Calculated properties

At the r²SCAN level, Bi1 Nb1 Ti6 in Amm2, No. 38 shows a bulk modulus B0 of 115 GPa. According to r²SCAN, a neutral vacant Bi site in Bi2 Br1 S4 Sc1 in C2/m, No. 12 (48-atom cell, from the pure elements) has an energy of formation of 4.48 eV. According to LDA, Si3 Ti2 in Fmmm, No. 69 has a density of states within about 0.4 eV of the Fermi energy of 0.368 states/eV per atom. At the SevenNet-0 (machine-learned potential) level, Si-site Pb (3-fold site) in Cu4 Sc3 Si4 in C2/m, No. 12 (1 in 12) shows a substitution energy E_sub of 1.68 eV. According to r²SCAN, a (100) slab of Al1 Au4 Ti3 in I4/mmm, No. 139 (6.6 Å film) (remark: doubtful: it includes the strain energy of another functional's geometry) has a surface energy γ of 1.44 J/m2. At the PBEsol level, the (100) surface of La2Pd2In in P4/mbm (3.9 Å film) shows an electron work function of 2.63 eV. According to HSE06, Ga1 Sr2 Te4 in P21/m, No. 11 has a calculated band gap Eg of 0.00 eV. At the OFR2 level, a neutral vacant La site in CsCl-type LaIn in Pm-3m, No. 221 (32-atom cell) shows a density of states within about 0.4 eV of the Fermi energy of 0.724 states/eV per atom. At the PBEsol level, a neutral Nb antisite on the Al site (next to 8 Al, 2 Mo, 1 Nb and 1 Ti) in Al12 Mo2 Nb1 Ti1 in I4/mmm, No. 139 (32-atom cell) shows a density of states within about 0.4 eV of the Fermi energy of 0.416 states/eV per atom. At the PBEsol level, Fe1 Nb1 Ru2 in P4/mmm, No. 123 (remark: without LO-TO splitting) shows an ω_max(Γ) of 244 cm⁻¹. According to LDA, Rh-site Pt in Al1 Ir1 Rh1 Zn1 in F-43m, No. 216 (1 in 8) (remark: doubtful: it includes the strain energy of another functional's geometry) has a substitution energy E_sub of -0.25 eV. At the vdW-DF2 level, a (110) slab of Mg1 Ru2 Sc3 in P4/mmm, No. 123 (9.1 Å film) (remark: doubtful: it includes the strain energy of another functional's geometry) shows a surface energy γ of 1.44 J/m2. At the r²SCAN level, Ba1 Nb1 O8 P2 in P-3m1, No. 164 shows a density of states within about 0.4 eV of the Fermi energy of 0.394 states/eV per atom. At the HSE06+D3(BJ) level, In substituting for V in MoVSe4 in P-3m1 (1 in 6) shows a total spin magnetic moment of the cell of 5.833 μB and a highest spin moment of any atom of 1.350 μB. At the r²SCAN+SOC level, Al-site Sn in Al3 Rh1 Sc3 Si2 in P-62m, No. 189 (1 in 9) shows a density of states within about 0.4 eV of the Fermi energy of 0.359 states/eV per atom. According to HISS, a sheet of Zr3VTe8 in R-3m (2 layers) has a calculated band gap Eg of 0.00 eV.